## AsPoBr (P3m1)
r2SCAN+rVV10 shifted to the HSE06 gap results
refractive index perpendicular to the c axis at 589 nm: 5.49
n (E ∥ c, λ = 589 nm): 4.79

## Ni₂HoSi₂ (I4/mmm)
r²SCAN results
DOS at the Fermi level: 0.60 per eV per atom

## BiInBa₂O (P2₁/m)
r2SCAN+rVV10 results
average electron effective mass: 0.18 m_e

## BaPdNpO6 (P-31c)
r²SCAN results
conduction-band density-of-states effective mass: 5.9 m_e
effective DOS N_c (T = 300 K): 3.6e+20 per cm³
energy offset of the next same-spin conduction band: 0.00 eV
separation between E_c↑ and E_c↓: 0.06 eV
hole density-of-states effective mass: 34 m_e
hole effective density of states (Nv) at room temperature: 5.1e+21 per cm³

## Tc₂CdO₈ (P3̄m1)
r2SCAN+rVV10 results
principal EFG component V_zz at the Cd site: 4.18 ×10²¹ V/m²
asymmetry parameter of the electric field gradient at Cd: 0.00
principal EFG component V_zz at the Tc site: 4.37 ×10²¹ V/m²
asymmetry parameter of the electric field gradient at Tc: 0.00
abs(C_Q) for Tc: 13.6 MHz
highest nuclear quadrupole resonance frequency of technetium: 2.27 MHz

## Zn₂PtMg (I4/mmm)
r²SCAN results
C11: 158 GPa
C12: 124 GPa
C13: 93.6 GPa
C33: 185 GPa
C44: 83.7 GPa
C66: 80.9 GPa

## CuPd₉Hf₂ (P4/mmm)
r²SCAN results
remark: metallic, and in good metals electrons carry most of the heat
ratio of bulk modulus to shear modulus: 2.68
longitudinal wave speed c_L: 4.68 km/s
transverse elastic wave velocity v_t: 2.33 km/s
average elastic wave velocity v_m: 2.62 km/s
Debye temperature θ_D: 314 K
amorphous limit of the lattice thermal conductivity: 0.84 W/m·K

## Cu3Au-type Ir₃Ti
r²SCAN results
remark: metallic, and in good metals electrons carry most of the heat
electronic thermal conductivity from the Wiedemann–Franz law at room temperature: 55 W/m·K
ratio of bulk modulus to shear modulus: 1.74
longitudinal wave speed c_L: 5.58 km/s
transverse elastic wave velocity v_t: 3.18 km/s
average elastic wave velocity v_m: 3.54 km/s
Debye temperature θ_D: 434 K
amorphous limit of the lattice thermal conductivity: 1.1 W/m·K

## Ga₄AuCa₅ (P4/mmm)
r²SCAN results
ε_2^inter(0.5 eV): 60
ε_2^inter(0.75 eV): 29
ε_2^inter(1 eV): 17
ε_2^inter(1.25 eV): 14
ε_2^inter(1.5 eV): 17
ε_2^inter(2 eV): 8.4

## PrNiSb2 (P4/nmm)
r²SCAN results
unscreened free-carrier plasma energy ħω_p: 3.80 eV
lowest principal unscreened plasma frequency: 2.14 eV
lowest plasmon excitation energy: 15.45 eV
plasmonic figure of merit −ε′/ε″ at 633 nm: 0.04
percentage of solar radiation absorbed by an opaque slab: 42 %
luminous transmittance T_lum for a 10 nm thin film: 34 %

## AcNpN2F (P4/nmm)
r²SCAN results
Np spin moment magnitude (with SOC): 2.26 μ_B
net spin moment with SOC: 2.76 μB per formula unit

## PbLiCsCl₄ (P2₁/m)
r2SCAN+rVV10 shifted to the HSE06 gap results
direct optical absorption onset E_onset at 1 μm⁻¹: 5.06 eV
theoretical blueshift of the absorption onset from the bandgap: 0.11 eV
direct optical absorption onset E_onset at 10 μm⁻¹: 5.18 eV
direct optical absorption coefficient α at λ = 589 nm: 0.00 per μm
η_max of an ideal 0.5 μm thick solar cell (direct transitions only): 0.0 %

## TcTlH₂Cl₈ (C2/m)
r2SCAN+rVV10 results
magnetic moment: 0.00 μ_B/atom

## FeZr₃Hf₃Te₂ (P6̄2m)
r²SCAN results
principal EFG component V_zz at the Hf site: -14.0 ×10²¹ V/m²
asymmetry parameter of the electric field gradient at Hf: 0.47
abs(C_Q) for Hf: 1138 MHz
highest nuclear quadrupole resonance frequency of hafnium: 238 MHz
principal EFG component V_zz at the Zr site: -8.51 ×10²¹ V/m²
asymmetry parameter of the electric field gradient at Zr: 0.73

## cubic MoF6 (Im-3m)
r2SCAN+rVV10 results
E(VB) − E(VB−1): 0.00 eV

## Cu₇Y₂ (R3̄m)
r²SCAN results
small-sphere absorption in water over the 400–700 nm range: 26 μm²/μm³
small-sphere absorption in water over the 700–1350 nm range: 4.1 μm²/μm³